DFT results

According to rev-vdW-DF2//r²SCAN+rVV10, the reaction Mo(cht)(CO)3 → C10H7MoO3* + H* (by C-H scission; Mo(cht)(CO)3 = tricarbonyl(cycloheptatriene)molybdenum) on clean tungsten (110) surface (cell footprint 1.13 nm²) (remark: r2SCAN+rVV10 missed its lab check on barriers) has an apparent barrier (transition state vs. separated reactants) of -5.25 eV.